{"compound": "FePSe", "space_group": "P2₁/c", "system": "+1.5% strain applied along the [001] axis", "method": "SevenNet-0 (machine-learned potential)", "strain energy per atom [meV atom⁻¹]": 1.389, "uniaxial stress σ (positive in tension) [GPa]": 2.090}
{"compound": "LuY₄P₅", "space_group": "I4/m", "system": "+2% equibiaxial strain in (001)", "method": "PET-OMat-S (machine-learned potential)", "strain energy per atom [meV atom⁻¹]": 11.28, "mean in-plane normal stress in the tension-positive convention [GPa]": 3.823}
{"compound": "NiAs-type AlAs", "space_group": "P6₃/mmc", "system": "-1% equibiaxial strain in (0001)", "method": "GFN1-xTB (tight binding)", "remark": "doubtful: it relaxed to a cell whose proportions differ from the given one's by over 8%", "strain energy per atom [meV atom⁻¹]": 1.868, "mean in-plane normal stress in the tension-positive convention [GPa]": -1.539}
{"compound": "BiTiBaNaO₆", "space_group": "F4̄3m", "system": "-0.5% equibiaxial strain in (001)", "method": "hybrid DFT (HSE06)", "strain energy per atom [meV atom⁻¹]": 0.861, "mean in-plane normal stress in the tension-positive convention [GPa]": -1.775}
{"compound": "WMg₄Te₃O₁₆", "space_group": "C2", "system": "-1% equibiaxial strain in (001)", "method": "PET-OMAD-S+D3(BJ) (machine-learned potential)", "strain energy per atom [meV atom⁻¹]": 1.800, "mean in-plane normal stress in the tension-positive convention [GPa]": -2.675}
{"compound": "NaCl-type InTe", "system": "+2% strain applied along the [110] axis", "method": "PET-MAD-S 1.6 (machine-learned potential)", "strain energy per atom [meV atom⁻¹]": 1.130, "uniaxial stress σ (positive in tension) [GPa]": 0.608}
{"compound": "Hg₂Cs₂Te₃", "space_group": "C2/m", "system": "[100], [010] shear strain component = +1.5%", "method": "DFT-PBEsol", "strain energy per atom [meV atom⁻¹]": 0.292, "τ [GPa]": 0.151}
{"compound": "Co₄Ir₂MoTa", "space_group": "Cmmm", "system": "uniaxial strain ∥ [001]: +1.5%, transverse dimensions constant", "method": "PET-OMat-S (machine-learned potential)", "strain energy per atom [meV atom⁻¹]": 3.493, "uniaxial stress σ (positive in tension) [GPa]": 5.685}
{"compound": "Rh₂Ta", "space_group": "Cmmm", "system": "+1.5% equibiaxial strain in (100)", "method": "PET-MAD-S 1.6 (machine-learned potential)", "strain energy per atom [meV atom⁻¹]": 6.269, "mean in-plane normal stress in the tension-positive convention [GPa]": 4.517}
{"compound": "TaP", "space_group": "I4₁md", "system": "-3% equibiaxial strain in (100)", "method": "DFT (r2SCAN)", "strain energy per atom [meV atom⁻¹]": 32.17, "mean in-plane normal stress in the tension-positive convention [GPa]": -10.99}
{"compound": "Al₂CoIr₂FeZr₂", "space_group": "P4̄m2", "system": "+1.5% strain applied along the [001] axis", "method": "PET-OMat-S (machine-learned potential)", "strain energy per atom [meV atom⁻¹]": 1.735, "uniaxial stress σ (positive in tension) [GPa]": 2.407}
{"compound": "Bi₂CN₂O₂", "space_group": "P3̄m1", "system": "-1.2% equibiaxial strain in (101̄0)", "method": "DFT (r2SCAN)", "strain energy per atom [meV atom⁻¹]": 2.354, "mean in-plane normal stress in the tension-positive convention [GPa]": -1.856}
{"compound": "Pt₂CoFe₃", "space_group": "P2/m", "system": "-2.4% equibiaxial strain in (010)", "method": "EAM (force field)", "strain energy per atom [meV atom⁻¹]": 11.13, "mean in-plane normal stress in the tension-positive convention [GPa]": -5.950}
{"compound": "Sn₂RbCsO₃", "space_group": "R3̄m", "system": "[11̄00], [0001] shear strain component = +3.6%", "method": "MACE-MPA-0+D3(BJ) (machine-learned potential)", "strain energy per atom [meV atom⁻¹]": 1.044, "τ [GPa]": 0.362}
{"compound": "NbTl₂O₃F", "space_group": "I4mm", "system": "-0.5% strain applied along the [100] axis", "method": "DFT-PBEsol", "strain energy per atom [meV atom⁻¹]": 0.232, "uniaxial stress σ (positive in tension) [GPa]": -0.737}
{"compound": "cubic Laves phase Co₂Y", "system": "-1.6% equibiaxial strain in (111)", "method": "MACE-MPA-0 (machine-learned potential)", "strain energy per atom [meV atom⁻¹]": 3.845, "mean in-plane normal stress in the tension-positive convention [GPa]": -2.550}